## Cd₄PTe₂Br in Pmm2, +2.4% uniaxial deformation along [100], cell otherwise fixed
GLLB-SC results
hole eff. mass (directional harmonic avg.): 0.372 m₀

## HfZrTiSiO₈ in I4̄m2, biaxial ε∥ = -1%, (110) plane
DFT (PBE) results
hole eff. mass (directional harmonic avg.): 4.748 m₀
elastic strain energy: 2.312 meV/atom
mean in-plane stress (negative in compression): -2.969 GPa

## Ga₄As₃P in Cm, biaxial ε∥ = -2%, (001) plane
DFT (PBEsol) results
hole eff. mass (directional harmonic avg.): 0.151 m₀
elastic strain energy: 8.315 meV/atom
mean in-plane stress (negative in compression): -3.005 GPa

## rock-salt caesium iodide, biaxial ε∥ = -1.5%, (001) plane
r2SCAN meta-GGA results
hole eff. mass (directional harmonic avg.): 1.272 m₀
elastic strain energy: 2.535 meV/atom
mean in-plane stress (negative in compression): -0.442 GPa

## Ge₃SiO₈ in P2, biaxial ε∥ = +0.5%, (001) plane
r2SCAN meta-GGA results
remark: doubtful
hole eff. mass (directional harmonic avg.): 1.050 m₀

## Mg₂Cd₂Zn₃O₇ in R3m, biaxial ε∥ = +2.4%, (0001) plane
DFT (PBE) results
remark: doubtful: the gap is so narrow that the bands may be inverted
hole eff. mass (directional harmonic avg.): 0.511 m₀

## B6O in R-3m
BLYP results
remark: doubtful
hole eff. mass (directional harmonic avg.): 0.562 m₀

## SnSi₃O₈ in P3
r2SCAN meta-GGA results
remark: doubtful
hole eff. mass (directional harmonic avg.): 2.381 m₀

## rhombohedral perovskite potassium metaniobate, biaxial ε∥ = -1%, (0001) plane
DFT (PBE) results
remark: doubtful
hole eff. mass (directional harmonic avg.): 1.776 m₀

## BePdF₆ in R3̄, biaxial ε∥ = -1.2%, (0001) plane
revPBE results
hole eff. mass (directional harmonic avg.): 3.223 m₀

## Cs₂Pb₂Cl₃Br₃ in Pmm2
DFT (PBEsol) results
hole eff. mass (directional harmonic avg.): 0.171 m₀

## CaH₁₂O₆I₂ in P321
DFT (PBEsol) results
remark: doubtful
hole eff. mass (directional harmonic avg.): 0.896 m₀

## SnO, sheet, +1.5% uniaxial strain along a shortest lattice vector
DFT (PBEsol) results
hole eff. mass (directional harmonic avg.): 3.810 m₀
elastic strain energy: -0.116 meV/atom
uniaxial stress (tension positive): -0.078 N/m

## Cs₃SbAsCl₉ in P3m1
TPSS results
hole eff. mass (directional harmonic avg.): 1.231 m₀

## Pb₄SnS₅ in Immm
mBJ results
remark: doubtful
hole eff. mass (directional harmonic avg.): 0.168 m₀

## cubic perovskite lead metastannate in Pm3̄m
r2SCAN meta-GGA results
remark: doubtful
hole eff. mass (directional harmonic avg.): 1.432 m₀